Relaxed structures from a DFT study of Cl on O's site in Y2O3 (Ia-3)

They can include metastable forms and reference structures, such as a clean host or a free molecule. Learned potentials proposed many of the starting structures, and made any amorphous part.

A periodic cell (ClO95Y64, charge -1, net moment 2 μB), relaxed in HSE06:
160
Lattice="0 -10.6089 -10.6089 -10.6089 10.6089 0 10.6089 0 -10.6089" pbc="T T T"
O 6.807 -6.674 -20.168
O 9.572 -9.126 -19.834
O 1.381 -1.049 -19.732
Y 7.62 -5.297 -18.574
Y -2.331 0.005 -18.582
Y 5.304 -2.66 -18.228
Y -0.006 2.661 -18.227
O 9.226 -6.341 -17.4
O 3.927 -4.274 -17.422
O 1.373 1.048 -17.419
O 6.347 -6.799 -17.29
O 1.04 -3.829 -17.335
O -1.033 -1.482 -17.296
O 6.796 -3.93 -16.958
O 3.819 -1.39 -16.994
O -1.508 1.386 -16.969
Y 7.952 -7.599 -15.911
Y 5.288 -5.3 -15.906
Y 10.604 -5.302 -15.91
Y 2.648 -3.001 -15.934
Y -2.577 -2.289 -15.851
Y -5.298 0.011 -15.899
Y 0.01 -0.004 -15.901
Y 2.639 2.295 -15.943
O 3.809 -6.679 -14.862
O -1.456 -3.937 -14.86
O 9.118 -3.916 -14.863
O 1.501 -1.38 -14.893
O -3.822 1.392 -14.867
O 6.367 -1.496 -14.553
O 1.398 -4.316 -14.547
O 4.261 -3.802 -14.541
O -4.259 -1.488 -14.53
O 3.901 1.012 -14.549
O 1.028 1.529 -14.542
O -1.064 3.84 -14.532
O 3.926 -9.561 -14.416
O 6.677 -6.331 -14.412
O -1.376 -1.031 -14.418
Y 5.29 -7.93 -13.597
Y 0.075 -2.711 -13.597
Y -2.314 -5.313 -13.262
Y -3 0.01 -13.256
Y 7.648 0.005 -13.291
Y 2.953 -5.242 -13.222
Y 2.316 0.11 -13.23
Y -2.316 5.329 -13.248
Y 0.01 -7.965 -12.922
Y -5.299 -2.648 -12.908
Y 5.301 -2.638 -12.911
Y -0.027 2.677 -12.909
O 3.843 -1.116 -12.166
O 1.396 -6.423 -12.118
O -3.933 -4.251 -12.103
O 6.699 -4.236 -12.052
O 0.902 -1.325 -12.065
O -6.684 -1.038 -12.105
O -1.426 1.083 -12.097
O 6.495 1.589 -12.059
O 1.381 4.279 -12.111
O 4.272 -6.779 -11.967
O -1.11 -3.801 -12.003
O -4.28 1.497 -11.988
O 4.293 3.919 -12.004
O -1.058 6.825 -11.976
O -1.461 -6.672 -11.67
O -3.816 -1.369 -11.653
O 6.763 -1.313 -11.694
O -1.506 3.948 -11.65
O 1.506 -9.25 -11.648
O 3.888 -3.943 -11.641
O 1.376 1.439 -11.621
Y 2.367 -2.471 -10.92
Y 5.218 0.279 -10.898
Y 0.054 -5.252 -10.684
Y 2.701 2.964 -10.687
Y 2.655 -7.613 -10.611
Y -5.297 -5.289 -10.607
Y -2.648 -2.991 -10.61
Y -7.955 -2.298 -10.612
Y -10.602 -0.001 -10.61
Y -5.307 0.002 -10.613
Y -0.033 0.046 -10.602
Y -2.673 2.315 -10.611
Y 8.005 2.337 -10.605
Y -5.305 5.318 -10.58
Y 0.004 5.306 -10.607
Y -2.68 7.641 -10.584
O -6.795 1.376 -9.573
O 1.494 6.685 -9.582
O -1.496 9.237 -9.561
O 1.48 -3.932 -9.51
O -1.499 -1.37 -9.546
O 3.778 1.349 -9.489
O -3.809 3.921 -9.548
Cl 4.418 -1.733 -9.39
O 1.053 -6.788 -9.237
O -4.25 -3.806 -9.226
O -6.347 -1.492 -9.24
O 1.397 -1.061 -9.173
O 6.661 1.068 -9.182
O -1.084 1.515 -9.213
O 1.041 3.808 -9.244
O -1.369 -4.248 -9.129
O -3.933 1.041 -9.121
O 3.935 4.237 -9.136
O -6.683 4.259 -9.104
O -1.378 6.349 -9.117
O -4.219 6.766 -9.115
Y 0.005 -2.647 -8.303
Y -5.309 2.646 -8.307
Y 5.308 2.647 -8.299
Y 0.002 7.956 -8.309
Y 2.303 -5.31 -7.952
Y -7.609 -0.003 -7.967
Y -2.312 0.002 -7.953
Y 2.308 5.285 -7.986
Y 2.926 0.042 -7.906
Y -2.97 5.259 -7.948
Y -0.002 2.658 -7.623
Y -5.162 7.8 -7.334
O -3.917 -1.062 -6.816
O 1.37 1.04 -6.79
O -1.375 4.222 -6.803
O 1.053 -3.807 -6.67
O -1.035 -1.488 -6.681
O -6.355 1.486 -6.72
O 4.246 1.486 -6.663
O -4.259 3.786 -6.671
O -6.665 6.284 -6.722
O -3.889 9.541 -6.741
O 3.838 -1.407 -6.377
O -9.135 3.93 -6.355
O 1.497 3.909 -6.373
O -1.486 1.367 -6.336
O -3.739 6.606 -6.227
Y -2.655 -2.311 -5.315
Y -5.308 -0.013 -5.329
Y -0.005 -0.004 -5.298
Y 2.656 2.329 -5.28
Y -2.66 2.974 -5.283
Y 0.002 5.292 -5.329
Y -7.96 7.594 -5.292
Y -5.303 5.216 -5.233
O 1.502 -1.381 -4.266
O -3.832 1.356 -4.28
O -6.829 3.906 -4.243
O 1.052 1.484 -3.93
O -1.047 3.8 -3.933
O -6.339 6.79 -3.917
O -1.363 -1.048 -3.822
O -3.932 4.221 -3.786
O -9.233 6.359 -3.812
Y 0 -2.653 -2.994
Y -5.394 2.596 -2.975
Y 2.309 -0.002 -2.65
Y -7.608 5.324 -2.635
O -1.341 1.032 -1.493
O -9.561 9.116 -1.386
O -6.793 6.714 -1.037

A periodic cell (ClO95Y64, net moment 1 μB), relaxed in HSE06:
160
Lattice="0 -10.6089 -10.6089 -10.6089 10.6089 0 10.6089 0 -10.6089" pbc="T T T"
O 6.813 -6.648 -20.176
O 9.575 -9.123 -19.842
O 1.378 -1.047 -19.724
Y -2.304 0.001 -18.574
Y 7.682 -5.348 -18.525
Y 0.005 2.65 -18.222
Y 5.155 -2.504 -17.938
O 9.235 -6.342 -17.406
O 1.373 1.08 -17.415
O 6.368 -6.788 -17.296
O 3.886 -4.242 -17.349
O 1.033 -3.822 -17.297
O -1.04 -1.48 -17.33
O 6.774 -3.905 -16.993
O -1.495 1.395 -16.98
O 3.735 -1.304 -16.837
Y 7.952 -7.634 -15.89
Y 5.298 -5.319 -15.898
Y -2.65 -2.296 -15.933
Y -5.291 -0.005 -15.902
Y -0.002 0.012 -15.937
Y 2.64 2.324 -15.912
Y 2.579 -3.017 -15.849
O 3.821 -6.695 -14.865
O -1.493 -3.919 -14.895
O 9.11 -3.92 -14.873
O 1.459 -1.366 -14.86
O -3.81 1.373 -14.863
O 4.261 -3.815 -14.529
O -4.263 -1.511 -14.533
O 6.341 -1.481 -14.524
O -1.397 -0.988 -14.546
O 1.045 1.503 -14.544
O -1.051 3.823 -14.542
O 3.93 -9.581 -14.414
O 6.682 -6.354 -14.421
O 1.375 -4.273 -14.42
O 3.922 1.073 -14.412
Y 5.317 -7.984 -13.594
Y -0.058 -2.577 -13.599
Y -2.257 -5.342 -13.294
Y 2.996 -5.313 -13.253
Y 2.307 0.004 -13.261
Y -2.31 5.309 -13.259
Y -2.951 -0.063 -13.22
Y 7.615 -0.003 -13.247
Y 0.018 -7.984 -12.915
Y -5.294 -2.672 -12.905
Y 5.301 -2.649 -12.909
Y -0.01 2.661 -12.924
O 1.401 -6.392 -12.098
O -3.861 -4.279 -12.148
O 6.685 -4.253 -12.102
O -0.887 -3.972 -12.074
O -6.694 -1.079 -12.056
O 3.943 -1.03 -12.103
O -1.391 1.118 -12.116
O 1.369 4.265 -12.099
O 4.273 -6.798 -11.987
O 1.118 -1.498 -12.002
O -4.269 1.468 -11.966
O 6.355 1.515 -11.99
O 4.204 3.735 -12.048
O -1.047 6.799 -11.992
O 1.503 -9.252 -11.652
O -1.476 -6.732 -11.661
O 3.818 -3.928 -11.654
O 1.47 1.373 -11.67
O -1.5 3.946 -11.65
O -3.884 -1.385 -11.646
O 6.796 -1.37 -11.647
Y -2.35 -2.834 -10.919
Y 5.292 5.105 -10.814
Y -0.049 -0.047 -10.678
Y 2.671 -7.622 -10.612
Y 0.02 -5.356 -10.602
Y 5.306 -5.305 -10.611
Y -7.938 -2.325 -10.577
Y 2.655 -2.309 -10.608
Y -5.301 -0.017 -10.579
Y 5.3 0.009 -10.611
Y -2.654 2.309 -10.609
Y 7.979 2.292 -10.611
Y 2.602 2.969 -10.609
Y -0.008 5.308 -10.611
Y -2.656 7.61 -10.61
Y 0.011 10.591 -10.609
O 1.492 -3.94 -9.557
O -6.796 1.383 -9.551
O 3.81 1.388 -9.562
O -3.815 3.928 -9.562
O 1.492 6.677 -9.56
O -1.492 9.229 -9.576
O -1.473 -1.377 -9.515
Cl -4.381 -3.525 -9.379
O 1.07 -6.822 -9.219
O -1.396 -4.25 -9.18
O 4.268 -1.478 -9.232
O -1.053 1.479 -9.234
O 1.045 3.814 -9.229
O 3.945 4.268 -9.179
O -4.261 6.798 -9.234
O -6.393 -1.466 -9.114
O 1.377 -1.059 -9.127
O -3.926 1.044 -9.103
O 6.683 1.067 -9.12
O -6.678 4.262 -9.12
O -1.384 6.351 -9.124
Y -0.001 -2.658 -8.303
Y -5.299 2.658 -8.302
Y 5.302 2.656 -8.303
Y -0.005 7.954 -8.309
Y 2.312 -5.306 -7.956
Y -7.637 0.045 -7.951
Y -2.304 0.001 -7.952
Y 2.993 -0.005 -7.964
Y -2.999 5.306 -7.961
Y 2.316 5.305 -7.965
Y 0.002 2.639 -7.618
Y -5.304 7.961 -7.615
O 1.383 1.037 -6.79
O -1.375 4.252 -6.805
O -6.684 6.352 -6.797
O -3.926 9.57 -6.805
O 1.042 -3.815 -6.682
O -1.053 -1.5 -6.67
O -3.946 -0.988 -6.725
O -6.353 1.516 -6.672
O 4.266 1.498 -6.686
O -4.254 3.816 -6.684
O 3.812 -1.378 -6.352
O 1.505 3.918 -6.361
O -3.819 6.686 -6.365
O -1.481 1.375 -6.347
O -9.128 3.937 -6.342
Y 0.002 -5.296 -5.299
Y -2.648 -2.292 -5.291
Y 0.008 -0.005 -5.303
Y -5.305 0.067 -5.254
Y 2.657 2.295 -5.301
Y -2.638 3 -5.321
Y -5.295 5.316 -5.309
Y 0.007 5.303 -5.309
Y -7.953 7.614 -5.313
O 1.49 -1.389 -4.252
O -6.792 3.936 -4.278
O -3.798 1.388 -4.249
O 1.057 1.468 -3.921
O -1.024 3.788 -3.943
O -6.364 6.791 -3.928
O -1.381 -1.045 -3.806
O -3.917 4.251 -3.825
O -9.242 6.349 -3.819
Y -0.001 -2.65 -2.993
Y -5.294 2.644 -3.034
Y -7.645 5.301 -2.689
Y 2.319 -0.024 -2.641
O -1.372 1.022 -1.484
O -9.55 9.09 -1.366
O -6.775 6.62 -1.058

A periodic cell (ClO95Y64, charge +1), relaxed in HSE06:
160
Lattice="0 -10.6089 -10.6089 -10.6089 10.6089 0 10.6089 0 -10.6089" pbc="T T T"
Y -0.004 -0.026 -21.175
O 6.789 -6.691 -20.17
O 9.553 -9.134 -19.82
O 1.381 -1.051 -19.714
Y 7.572 -5.31 -18.553
Y -2.309 -0.017 -18.539
Y 5.308 -2.634 -18.233
Y -0.001 2.628 -18.207
O 9.229 -6.354 -17.432
O 3.934 -4.247 -17.432
O 1.381 1.035 -17.397
O 6.361 -6.807 -17.303
O 1.043 -3.827 -17.29
O -1.044 -1.504 -17.275
O 6.808 -3.911 -16.981
O 3.821 -1.36 -16.975
O -1.482 1.372 -16.945
Y 5.357 -5.303 -15.986
Y 2.656 -2.97 -15.959
Y 7.971 -7.616 -15.912
Y 0.031 -5.324 -15.891
Y -2.64 -2.326 -15.89
Y 0.002 -0.013 -15.895
Y 2.649 2.307 -15.912
O 3.881 -6.67 -14.936
O 9.118 -3.912 -14.877
O 1.494 -1.382 -14.864
O -3.81 1.379 -14.869
O -1.448 -3.95 -14.83
O 4.377 -3.736 -14.614
O 1.492 -4.232 -14.455
O -4.253 -1.493 -14.526
O 6.354 -1.472 -14.537
O 1.044 1.49 -14.533
O -1.04 3.821 -14.545
O 3.915 -9.552 -14.418
O 6.691 -6.34 -14.435
O -1.366 -1.073 -14.396
O 3.924 1.045 -14.429
Y 5.319 -7.964 -13.624
Y 0.031 -2.677 -13.585
Y 3.288 -5.163 -13.426
Y -2.992 -0.002 -13.264
Y 2.306 0.004 -13.26
Y 7.561 -0.023 -13.267
Y -2.3 5.311 -13.268
Y -2.305 -5.324 -13.236
Y -5.314 -2.655 -12.92
Y 5.346 -2.601 -12.893
Y 0.002 2.657 -12.917
Cl 1.241 -6.166 -12.352
O -3.928 -4.253 -12.099
O 6.686 -4.263 -12.099
O -6.69 -1.037 -12.1
O 3.919 -1.038 -12.089
O -1.382 1.05 -12.102
O 1.378 4.26 -12.099
O 4.221 -6.778 -12.013
O 1.047 -1.492 -11.983
O -4.265 1.498 -11.993
O 6.322 1.477 -11.981
O 4.252 3.816 -11.99
O -1.043 6.801 -11.99
O -1.065 -3.84 -11.921
O 1.424 -9.182 -11.676
O 3.861 -3.893 -11.678
O -3.826 -1.368 -11.656
O 1.488 1.383 -11.657
O -1.492 3.929 -11.662
O -1.521 -6.749 -11.63
O 6.787 -1.386 -11.637
Y 2.704 -7.671 -10.553
Y -2.694 -2.959 -10.605
Y -7.956 -2.308 -10.607
Y 2.637 -2.322 -10.613
Y -5.298 -0.002 -10.618
Y -0.001 0.011 -10.613
Y 5.281 -0.007 -10.591
Y -2.648 2.312 -10.616
Y 7.913 2.265 -10.572
Y 2.647 2.999 -10.61
Y -5.292 5.309 -10.601
Y 0.002 5.304 -10.612
Y 5.295 5.302 -10.614
Y -2.644 7.601 -10.6
Y -0.221 -5.288 -10.387
O 1.423 -3.947 -9.572
O -1.496 -1.361 -9.566
O -6.798 1.377 -9.567
O 3.805 1.375 -9.557
O -3.815 3.929 -9.564
O 1.489 6.685 -9.562
O -1.492 9.216 -9.542
O 1.04 -6.814 -9.263
O -4.282 -3.813 -9.239
O -6.348 -1.478 -9.237
O 4.245 -1.51 -9.224
O -1.046 1.501 -9.231
O 1.044 3.817 -9.227
O -4.259 6.789 -9.223
O 1.381 -1.046 -9.12
O 6.666 1.026 -9.093
O -3.93 1.052 -9.123
O -6.689 4.244 -9.127
O 3.923 4.253 -9.118
O -1.38 6.344 -9.12
O -1.449 -4.192 -9.031
Y 0.001 -2.607 -8.286
Y 5.288 2.641 -8.301
Y -5.285 2.656 -8.293
Y -0.003 7.941 -8.293
Y 2.302 -5.302 -7.959
Y -2.31 0.018 -7.962
Y 3.001 -0.008 -7.953
Y 2.305 5.3 -7.962
Y -7.609 -0.003 -7.948
Y -2.991 5.309 -7.949
Y 0.001 2.657 -7.607
Y -5.301 7.952 -7.6
O -3.923 -1.033 -6.797
O 1.386 1.044 -6.798
O -1.367 4.272 -6.779
O -6.687 6.342 -6.803
O -3.92 9.551 -6.773
O 1.047 -3.807 -6.694
O -1.052 -1.48 -6.687
O -6.35 1.499 -6.691
O 4.258 1.483 -6.678
O -4.261 3.819 -6.69
O -1.489 1.385 -6.352
O -9.121 3.926 -6.368
O 3.818 -1.385 -6.343
O 1.499 3.917 -6.342
O -3.807 6.678 -6.337
Y -0.004 -5.296 -5.315
Y -2.652 -2.292 -5.309
Y -5.304 0.016 -5.313
Y 0.006 -0.02 -5.333
Y 2.656 2.299 -5.309
Y -2.667 3.004 -5.319
Y -5.308 5.304 -5.298
Y -7.957 7.605 -5.303
Y -5.303 10.598 -5.3
O 1.495 -1.384 -4.256
O -3.814 1.39 -4.256
O -6.8 3.925 -4.26
O 1.017 1.454 -3.939
O -1.076 3.769 -3.919
O -6.353 6.795 -3.927
O -1.382 -1.023 -3.818
O -3.929 4.266 -3.81
O -9.237 6.349 -3.82
Y -0.003 -2.645 -3
Y -5.312 2.656 -2.996
Y 2.301 -0.004 -2.651
Y -7.617 5.304 -2.654
Y -0.219 2.406 -2.393
O -1.454 0.934 -1.44
O -9.564 9.132 -1.372
O -6.8 6.687 -1.048

A periodic cell (ClO95Y64, charge +1), relaxed in HSE06:
160
Lattice="0 -10.6089 -10.6089 -10.6089 10.6089 0 10.6089 0 -10.6089" pbc="T T T"
O 6.814 -6.65 -20.178
O 9.574 -9.125 -19.837
O 1.382 -1.049 -19.724
Y -2.307 -0.002 -18.569
Y 7.671 -5.36 -18.514
Y 0.003 2.643 -18.219
Y 5.164 -2.488 -17.93
O 9.232 -6.346 -17.407
O 3.894 -4.236 -17.357
O 1.36 1.061 -17.397
O 6.365 -6.786 -17.298
O 1.038 -3.825 -17.299
O -1.044 -1.485 -17.294
O 6.778 -3.9 -16.997
O -1.499 1.386 -16.959
O 3.736 -1.3 -16.841
Y 7.953 -7.621 -15.895
Y 5.3 -5.313 -15.901
Y 2.601 -3.021 -15.873
Y -2.656 -2.309 -15.921
Y -0.015 0.008 -15.913
Y 2.634 2.32 -15.911
O 3.82 -6.691 -14.869
O -1.477 -3.933 -14.896
O 9.111 -3.921 -14.874
O 1.472 -1.376 -14.864
O -3.819 1.385 -14.871
O 4.263 -3.815 -14.532
O -4.266 -1.495 -14.538
O 6.34 -1.479 -14.527
O 1.033 1.493 -14.533
O -1.051 3.818 -14.539
O 3.931 -9.577 -14.416
O 6.68 -6.35 -14.424
O 1.386 -4.276 -14.432
O -1.389 -1.049 -14.424
O 3.911 1.068 -14.41
Y 0.024 -2.646 -13.657
Y 5.3 -7.965 -13.6
Y -2.265 -5.342 -13.305
Y 3.008 -5.314 -13.253
Y -3.004 0.014 -13.276
Y 2.292 0.005 -13.261
Y -2.312 5.311 -13.258
Y 7.616 -0.001 -13.247
Y 0.018 -7.983 -12.918
Y -5.285 -2.678 -12.914
Y 5.298 -2.646 -12.909
Y -0.017 2.657 -12.919
O 1.393 -6.372 -12.101
O -3.86 -4.283 -12.131
O 6.68 -4.252 -12.101
O -0.934 -3.864 -12.063
O -6.659 -1.084 -12.057
O 3.912 -1.037 -12.1
O -1.385 1.047 -12.099
O 4.192 3.727 -12.059
O 1.361 4.261 -12.105
O 4.265 -6.794 -11.989
O 1.024 -1.486 -11.992
O -4.272 1.474 -11.977
O 6.354 1.518 -11.989
O -1.05 6.797 -11.991
O 1.504 -9.247 -11.654
O -1.475 -6.703 -11.665
O 3.808 -3.923 -11.653
O -3.769 -1.385 -11.685
O 1.48 1.383 -11.661
O -1.501 3.926 -11.655
O 6.788 -1.368 -11.649
Y -2.406 -2.912 -10.828
Y 5.288 5.082 -10.83
Y 2.668 -7.621 -10.612
Y 0.026 -5.348 -10.613
Y 5.305 -5.301 -10.607
Y -7.931 -2.329 -10.578
Y 2.645 -2.305 -10.612
Y -5.285 -0.022 -10.578
Y 0.02 0.028 -10.604
Y 5.296 0.011 -10.613
Y -2.657 2.303 -10.609
Y 7.981 2.294 -10.61
Y 2.608 2.981 -10.608
Y -0.01 5.308 -10.61
Y -2.657 7.613 -10.608
Y 0.013 10.591 -10.607
O 1.477 -3.932 -9.564
O -1.454 -1.366 -9.592
O -6.782 1.376 -9.567
O 3.807 1.389 -9.563
O -3.817 3.923 -9.565
O 1.492 6.679 -9.562
O -1.49 9.228 -9.565
Cl -4.443 -3.562 -9.369
O 1.051 -6.809 -9.228
O -1.427 -4.238 -9.185
O 4.26 -1.484 -9.237
O -1.044 1.493 -9.224
O 1.046 3.816 -9.228
O 3.947 4.267 -9.186
O -4.26 6.794 -9.231
O -6.377 -1.459 -9.117
O 1.384 -1.048 -9.114
O -3.917 1.038 -9.111
O 6.683 1.064 -9.121
O -6.685 4.257 -9.12
O -1.383 6.352 -9.122
Y 0.004 -2.654 -8.308
Y -5.3 2.657 -8.304
Y 5.302 2.654 -8.307
Y -0.005 7.955 -8.303
Y 2.308 -5.307 -7.956
Y -7.639 0.046 -7.954
Y -2.299 0.004 -7.953
Y 3.005 -0.002 -7.957
Y -2.999 5.305 -7.962
Y 2.322 5.308 -7.973
Y 0.008 2.648 -7.608
Y -5.303 7.958 -7.618
O 1.385 1.038 -6.792
O -1.375 4.252 -6.804
O -6.687 6.352 -6.8
O -3.925 9.565 -6.8
O 1.037 -3.814 -6.69
O -1.057 -1.495 -6.694
O -3.939 -0.977 -6.728
O -6.362 1.518 -6.676
O 4.268 1.499 -6.687
O -4.253 3.813 -6.686
O 3.814 -1.378 -6.353
O -1.483 1.373 -6.351
O 1.51 3.919 -6.364
O -3.816 6.685 -6.357
O -9.131 3.932 -6.348
Y 0.002 -5.295 -5.298
Y -2.645 -2.29 -5.29
Y 0.012 -0.005 -5.303
Y -5.306 0.073 -5.252
Y 2.657 2.295 -5.302
Y -2.641 2.996 -5.322
Y -5.302 5.31 -5.315
Y 0.007 5.287 -5.328
Y -7.954 7.615 -5.315
Y -5.304 10.603 -5.308
O 1.493 -1.387 -4.253
O -6.796 3.934 -4.283
O -3.802 1.39 -4.248
O 1.059 1.468 -3.92
O -1.025 3.788 -3.943
O -6.356 6.795 -3.928
O -1.379 -1.044 -3.81
O -3.918 4.257 -3.82
O -9.241 6.352 -3.826
Y 0.002 -2.649 -2.992
Y -5.299 2.64 -3.037
Y -7.649 5.301 -2.694
Y 2.326 -0.023 -2.64
O -1.372 1.031 -1.483
O -9.536 9.091 -1.366
O -6.769 6.617 -1.065

A periodic cell (ClO95Y64, net moment 1 μB), relaxed in HSE06:
160
Lattice="0 -10.6089 -10.6089 -10.6089 10.6089 0 10.6089 0 -10.6089" pbc="T T T"
O 6.799 -6.693 -20.173
O 9.564 -9.119 -19.84
O 1.384 -1.048 -19.735
Y 7.616 -5.3 -18.575
Y -2.316 -0.002 -18.576
Y 5.305 -2.658 -18.226
Y -0.003 2.664 -18.229
O 9.226 -6.342 -17.401
O 3.926 -4.266 -17.417
O 1.376 1.051 -17.417
O 6.343 -6.803 -17.296
O 1.04 -3.825 -17.332
O -1.033 -1.483 -17.3
O 6.797 -3.928 -16.963
O 3.819 -1.383 -16.976
O -1.505 1.386 -16.972
Y 7.952 -7.601 -15.911
Y 5.291 -5.301 -15.904
Y 10.602 -5.3 -15.914
Y 2.651 -3.009 -15.935
Y -2.579 -2.288 -15.851
Y -5.297 0.013 -15.9
Y -0.006 0.001 -15.92
Y 5.295 -0.012 -15.92
Y 2.638 2.304 -15.933
O 3.81 -6.678 -14.865
O -1.459 -3.94 -14.862
O 9.119 -3.916 -14.864
O 1.493 -1.386 -14.897
O -3.82 1.39 -14.868
O 1.024 1.516 -14.554
O 1.397 -4.317 -14.548
O 4.263 -3.794 -14.535
O -4.261 -1.49 -14.531
O 6.364 -1.488 -14.539
O -1.057 3.835 -14.532
O 3.927 -9.56 -14.423
O 6.68 -6.333 -14.416
O -1.375 -1.033 -14.422
O 3.917 1.053 -14.436
Y 5.292 -7.93 -13.596
Y 0.058 -2.728 -13.602
Y -2.306 -5.31 -13.263
Y -2.996 0.007 -13.255
Y 2.257 0.036 -13.296
Y 7.645 0.003 -13.3
Y -2.318 5.327 -13.252
Y 2.951 -5.242 -13.222
Y 0.011 -7.967 -12.927
Y -5.301 -2.657 -12.911
Y 5.294 -2.634 -12.907
Y -0.017 2.678 -12.917
O 1.391 -6.423 -12.118
O -3.942 -4.275 -12.106
O 6.695 -4.227 -12.058
O 0.887 -1.334 -12.075
O -6.685 -1.053 -12.104
O 3.861 -1.026 -12.15
O -1.4 1.086 -12.101
O 6.405 1.569 -12.05
O 1.373 4.281 -12.095
O 4.27 -6.773 -11.968
O -1.117 -3.808 -12.004
O -4.273 1.493 -11.989
O 4.254 3.789 -11.992
O -1.059 6.822 -11.977
O 1.5 -9.252 -11.653
O -1.47 -6.679 -11.672
O -3.817 -1.377 -11.656
O 6.776 -1.317 -11.669
O 1.476 1.426 -11.663
O -1.503 3.947 -11.654
O 3.885 -3.921 -11.647
Y 2.35 -2.471 -10.921
Y 5.317 0.198 -10.816
Y 0.048 -5.259 -10.68
Y 2.655 -7.614 -10.611
Y -2.655 -2.996 -10.61
Y -7.953 -2.307 -10.612
Y -5.306 -0.001 -10.613
Y -0.019 0.051 -10.604
Y -2.67 2.316 -10.614
Y 8.007 2.334 -10.612
Y 2.631 3.012 -10.613
Y -5.308 5.321 -10.581
Y -0.011 5.321 -10.611
Y -2.671 7.629 -10.579
O -1.492 -1.366 -9.559
O 3.796 1.342 -9.569
O -6.794 1.375 -9.564
O -3.813 3.921 -9.553
O 1.493 6.684 -9.579
O -1.492 9.236 -9.562
O 1.473 -3.929 -9.517
Cl 4.381 -1.78 -9.38
O 1.053 -6.785 -9.236
O -4.268 -3.827 -9.234
O -6.347 -1.494 -9.236
O 1.397 -1.056 -9.182
O 6.665 1.035 -9.181
O -1.07 1.516 -9.221
O 1.034 3.817 -9.235
O -1.377 -4.247 -9.129
O -3.93 1.042 -9.122
O 3.926 4.237 -9.122
O -6.683 4.26 -9.105
O -1.378 6.35 -9.117
O -4.216 6.77 -9.116
Y 0.001 -2.647 -8.305
Y -5.309 2.645 -8.304
Y 5.307 2.648 -8.306
Y 0.005 7.958 -8.311
Y 2.305 -5.306 -7.954
Y -7.61 -0.003 -7.963
Y -2.312 0.001 -7.958
Y -2.972 5.259 -7.953
Y 2.304 5.302 -7.968
Y 2.928 0.043 -7.918
Y -0.005 2.654 -7.616
Y -5.154 7.807 -7.332
O -3.925 -1.049 -6.799
O 1.374 1.036 -6.799
O -1.373 4.223 -6.808
O 1.053 -3.806 -6.672
O -1.042 -1.49 -6.684
O -6.355 1.487 -6.687
O 4.241 1.483 -6.69
O -4.256 3.788 -6.674
O -6.663 6.291 -6.727
O -3.886 9.545 -6.742
O 3.835 -1.4 -6.385
O 1.495 3.909 -6.373
O -1.48 1.367 -6.344
O -9.128 3.929 -6.349
O -3.735 6.608 -6.23
Y -2.655 -2.311 -5.315
Y -0.001 -0.01 -5.301
Y 2.657 2.328 -5.283
Y -2.64 2.979 -5.305
Y -5.304 5.236 -5.256
Y 0.003 5.291 -5.331
Y -7.96 7.596 -5.293
O 1.499 -1.385 -4.266
O -3.817 1.367 -4.281
O -6.811 3.916 -4.251
O 1.051 1.481 -3.935
O -1.045 3.801 -3.937
O -6.341 6.784 -3.917
O -1.367 -1.046 -3.821
O -3.922 4.23 -3.805
O -9.228 6.348 -3.808
Y 0.002 -2.656 -2.995
Y -5.315 2.66 -3.036
Y 2.311 -0.006 -2.652
Y -7.615 5.307 -2.64
O -1.369 1.039 -1.492
O -9.562 9.114 -1.385
O -6.796 6.674 -1.04
Y -5.3 5.295 -0.005
Y -10.601 10.605 -0.004
